First-principles data

Compound & Symmetry & Theory & Remark & Result \\
\hline
Ti2MoPt & Fm-3m & r²SCAN & - & reflectance (450 nm) 65 %; reflectance (550 nm) 67 %; reflectance (633 nm) 58 %; reflectance (650 nm) 57 % \\
Ba$_{12}$Pd$_5$O$_2$ (barium palladium oxide) & No. 12 & r²SCAN & - & states at the Fermi level 0.39 per eV per atom \\
Sr$_2$Au$_6$Si$_3$ (strontium gold silicide) & No. 189 & r²SCAN & - & electrons per atom (filled shells, Au 5d) 9.7; band centre from the Fermi level (filled shells, Au 5d) -5.01 eV; electrons per atom (filled shells, Si 3p) 3.3; band centre from the Fermi level (filled shells, Si 3p) -3.52 eV \\
LiLa$_2$PdO$_6$ (lithium lanthanum palladium oxide) & No. 14 & r²SCAN & - & net moment 0.10 μB/atom \\
MgSeO$_4$ & No. 63 & r²SCAN & - & elastic constant (C44) 55.9 GPa; elastic constant (C55) 49.5 GPa; elastic constant (C66) 40.4 GPa \\
Tl$_2$MoOF$_5$ & No. 107 & r2SCAN+U+rVV10 & - & electrons per atom (filled shells, O 2p) 4.5; band centre from the valence band top (filled shells, O 2p) -3.38 eV; electrons per atom (filled shells, F 2p) 5.5; band centre from the valence band top (filled shells, F 2p) -3.91 eV \\
CsMoO$_2$(NO$_3$)$_3$ & No. 5 & r²SCAN & - & calculated band gap 3.07 eV \\
Cu-Ir-Ga compound Cu$_2$IrGa & No. 123 & r²SCAN & - & energy of formation -0.21 eV/atom \\
Ba-Ga compound Ba$_4$Ga$_5$ & No. 194 & r²SCAN & - & absorption of a small sphere in water (400 to 700 nm) 16 μm²/μm³; absorption of a small sphere in water (700 to 1350 nm) 4.9 μm²/μm³ \\
Ag$_3$AuO$_2$ (silver gold oxide) & No. 166 & r2SCAN shifted to the HSE06 gap & - & calculated onset above band gap 0.04 eV; onset of direct absorption at 10 per μm 3.29 eV; direct absorption at 589 nm 1.9 per μm; efficiency of an ideal solar cell 0.5 μm thick by direct absorption 26.2 % \\
Ag-Zn-Al compound Ag$_7$Zn$_4$Al & No. 12 & r²SCAN & - & mean Bader basin volume (Ag) 18.1 Å³; mean Bader basin volume (Zn) 13.6 Å³; mean Bader basin volume (Al) 10.6 Å³ \\
V-Co-Rh-Ga compound VCoRhGa & No. 216 & r²SCAN & - & electrons per atom (filled shells, Ga 4s) 1.2; band centre from the Fermi level (filled shells, Ga 4s) -7.83 eV; electrons per atom (filled shells, Ga 4p) 2.6; band centre from the Fermi level (filled shells, Ga 4p) -3.85 eV \\
In$_2$NiRh & P4/mmm, #123 & r²SCAN & metallic, and in good metals electrons carry most of the heat & bulk over shear modulus 3.47; longitudinal sound speed 4.53 km/s; transverse sound speed 2.07 km/s; mean sound speed 2.33 km/s; Debye temperature 276 K; minimum lattice thermal conductivity 0.77 W/(m K) \\
TaSe$_2$ (tantalum selenide) & No. 186 & r2SCAN+rVV10 & - & width of hyperbolic range 0.53 eV; mean interband ε2 from 800 to 2500 nm 14 \\
Sc$_4$SbN$_3$ & No. 194 & r²SCAN & - & states at Fermi level with spin-orbit coupling 0.34 per eV per atom \\
Ra$_2$YbRuO$_6$ (radium ytterbium ruthenium oxide) & No. 225 & r²SCAN & - & mean electron mass 12.00 m_e \\